DFT results

compound, system, method, remark, result
As2Se3 glass, one NH3 molecule, PBE0-D3(BJ) on r2SCAN+rVV10 geometries, "not checked against measurements; a learned potential made the glass; in some cells one of the path's saddles is unconfirmed, so the barrier may be too low, or a lower path may be missing, or counted from a lower form of the glass", "median percolation barrier for diffusion through 5 glass cells, each measured from its deepest site 1.09 eV"
Nb2O5 glass, "one N2 molecule, at one cell's bottleneck, in a ring of 7 Nb and 7 O atoms, centred 2 Å from the nearest atom of the undisturbed glass, closest contact N to O 2.38 Å", r2SCAN on r2SCAN+rVV10 geometries, not checked against measurements; a learned potential made the glass; bonds of the glass change; a lower path may be missing; the energy may include a settling of the glass, "diffusion barrier (highest point on the lowest-barrier path through the glass, relative to the lowest-energy site) 2.77 eV"
HfAl2O5 glass, "one N2 molecule, at one cell's bottleneck, in a ring of 4 Al, 1 Hf and 5 O atoms, centred 1.92 Å from the nearest atom of the undisturbed glass, closest contact N to Hf 2.29 Å", PBE0-D3(BJ) on r2SCAN+rVV10 geometries, "not checked against measurements; a learned potential made the glass; for the intact gas, which may also react with the glass; counted from a lower form of the glass", "diffusion barrier (highest point on the lowest-barrier path through the glass, relative to the lowest-energy site) 2.34 eV"
amorphous SiBCN with 8 at.% H (Si28B24N54C8H10 model), "one NO molecule, at one cell's bottleneck, in a ring of 8 Si, 3 B and 11 N atoms, centred 1.95 Å from the nearest atom of the undisturbed glass, closest contact O to H 2.00 Å", PBE0-D3(BJ) on r2SCAN+rVV10 geometries, "not checked against measurements; the glass is a bond-switching model; the search can miss sites where the gas takes an electron or reacts; for the intact gas, which may also react with the glass; counted from a lower form of the glass", "diffusion barrier (highest point on the lowest-barrier path through the glass, relative to the lowest-energy site) 1.16 eV"